Computed values

| crystal | system | method | remark | result |
|---|---|---|---|---|
| polar orthorhombic (Pca21) ZrO2 with Ba on 9.38% of the cation sites and compensating vacancies on 4.69% of the O sites | stress-free, one quasi-random Zr29Ba3O61 cell | DFT-LDA | the polar phase is strongly distorted | average low-frequency dielectric constant at constant strain 28.7; κ along the long axis a (static, fixed strain) 25.2; constant-strain static dielectric constant, b-axis component 27.1; static dielectric constant along the polar c axis at fixed strain 33.8 |
| germanium-doped ZrO2, monoclinic P21/c polymorph, 6.25% cation-site doping | in-plane cell vectors of the polar phase's (111) plane scaled by 0% biaxial strain, own orientation of lowest energy, one special quasi-random Zr30Ge2O64 cell | DFT-LDA | not checked against measurements; the monoclinic phase is strongly distorted | average low-frequency dielectric constant at constant strain 26.8; ε_zz(0) at fixed strain, z along the film normal, long axis ≈55° and twofold axis ≈55° from z, z within its acute angle 23.8; mean optical dielectric constant 5.27; lowest principal low-frequency permittivity at constant strain, electronic plus ionic 17.9; intermediate principal static κ at fixed strain 24.9; largest principal static dielectric constant at fixed strain 37.6 |
| titanium-doped HfO2, monoclinic P21/c polymorph, 6.25% cation-site doping | in-plane cell vectors of the polar phase's (001) plane scaled by -2% biaxial strain, own orientation of lowest energy, one special quasi-random Hf30Ti2O64 cell | DFT (PBEsol) | not checked against measurements | average low-frequency dielectric constant at constant strain 18.5; static relative permittivity perpendicular to the film plane, strain held fixed, long axis along the normal and twofold axis lying in the plane 15.5; mean optical dielectric constant 5.14; lowest principal low-frequency permittivity at constant strain, electronic plus ionic 15.1; intermediate principal static κ at fixed strain 19.6; largest principal static dielectric constant at fixed strain 20.8 |
| polar orthorhombic HfO2 containing Zr on 75% of the cation sites in a planar arrangement, adjacent cation planes normal to the b axis being filled in turn | fully relaxed Zr24Hf8O64 supercell | DFT-LDA | - | average low-frequency dielectric constant at constant strain 23.6; κ along the long axis a (static, fixed strain) 20.7; constant-strain static dielectric constant, b-axis component 25.9; static dielectric constant along the polar c axis at fixed strain 24.3 |
| ZrO2:(La,Nb) in the polar Pca2₁ phase, on 6.25% and 6.25% of cation sites respectively | (001) film, ε_xx = ε_yy = 0%, single SQS cell (Zr28La2Nb2O64) | DFT-LDA | not checked against measurements | average low-frequency dielectric constant at constant strain 27.2; out-of-plane static dielectric constant at fixed strain 29.0; mean optical dielectric constant 5.58; κ along the long axis a (static, fixed strain) 22.9; constant-strain static dielectric constant, b-axis component 29.6; static dielectric constant along the polar c axis at fixed strain 29.0 |
| tetragonal (P42/nmc) HfO2 co-doped with 3.12 at.% In and 3.12 at.% Ta (cation basis) | fully relaxed, single Hf30InTaO64 SQS | DFT (PBEsol) | the same calculation in r2SCAN+rVV10 missed its lab check; the tetragonal cell is distorted, and is tetragonal only on average; the cell is held, and may deform if free; linear only in small fields; functionals disagree widely; the atoms moved further after the cell was relaxed, which leaves some stress | average low-frequency dielectric constant at constant strain 37.9; lowest principal low-frequency permittivity at constant strain, electronic plus ionic 19.7; intermediate principal static κ at fixed strain 33.5; largest principal static dielectric constant at fixed strain 60.5 |
| polar orthorhombic (Pca21) Hf0.5Zr0.5O2 | (011) film, ε_xx = ε_yy = +2%, single SQS cell (Hf16Zr16O64) | DFT-LDA | not checked against measurements | average low-frequency dielectric constant at constant strain 24.7; out-of-plane static dielectric constant at fixed strain 25.4; mean optical dielectric constant 5.32; κ along the long axis a (static, fixed strain) 21.8; constant-strain static dielectric constant, b-axis component 26.7; static dielectric constant along the polar c axis at fixed strain 25.7 |
| HfO2:Bi (Pca2₁, 6.25% cation-site substitution, 1.56% of O sites vacant for charge balance) | fully relaxed, single Hf30Bi2O63 SQS | hybrid DFT (HSE06) | - | average low-frequency dielectric constant at constant strain 22.0; κ along the long axis a (static, fixed strain) 19.7; constant-strain static dielectric constant, b-axis component 23.0; static dielectric constant along the polar c axis at fixed strain 23.4 |
| Ce-doped t-ZrO2 (P42/nmc, 6.25% Ce on cation sites) | in-plane cell vectors of the polar phase's (001) plane scaled by +1% biaxial strain, own orientation of lowest energy, one special quasi-random Zr30Ce2O64 cell | DFT (PBEsol) | the same calculation in r2SCAN+rVV10 missed its lab check | average low-frequency dielectric constant at constant strain 70.5; clamped out-of-plane static dielectric constant with the c axis lying in the film plane 89.0; lowest principal low-frequency permittivity at constant strain, electronic plus ionic 20.1; intermediate principal static κ at fixed strain 88.9; largest principal static dielectric constant at fixed strain 102.4 |
| Sc-doped tetragonal (P42/nmc) HfO2 with Sc on 12.5% of cation sites and compensating vacancies on 3.12% of O sites | in-plane cell vectors of the polar phase's (001) plane scaled by -2% biaxial strain, own orientation of lowest energy, one special quasi-random Hf28Sc4O62 cell | DFT (PBEsol) | the same calculation in r2SCAN+rVV10 missed its lab check; the tetragonal cell is distorted, and is tetragonal only on average | average low-frequency dielectric constant at constant strain 34.1; total (electronic + ionic) out-of-plane dielectric constant at fixed strain, with the fourfold axis normal to the film 21.1; lowest principal low-frequency permittivity at constant strain, electronic plus ionic 21.0; intermediate principal static κ at fixed strain 36.8; largest principal static dielectric constant at fixed strain 44.3 |
| HfO2:Eu (Pca2₁, 12.5% cation-site substitution, 3.12% of O sites vacant for charge balance) | fully relaxed, single Hf28Eu4O62 SQS | hybrid DFT (HSE06) | - | average low-frequency dielectric constant at constant strain 22.0; κ along the long axis a (static, fixed strain) 19.1; constant-strain static dielectric constant, b-axis component 22.4; static dielectric constant along the polar c axis at fixed strain 24.4 |
| perovskite (SrTiO3)_4 containing 3 substitutional Ba at Sr positions | lowest arrangement found, (001) film clamped to the lattice of LaNiO3, space group P4mm, pseudocubic axes a ≤ b, single domain at 0 K and fixed strain | DFT (PBEsol) | the same calculation in r2SCAN+rVV10 missed its lab check; for one orientation of the dopants; the cell is polar, so this may be a frozen ferroelectric's response; omits the quantum motion that keeps real SrTiO3 non-polar | directionally averaged static relative permittivity ε_r 37.0; through-thickness static relative permittivity 18.4; static dielectric constant along a 46.2; static dielectric tensor component ε_bb 46.2; static relative permittivity along the c axis 18.4 |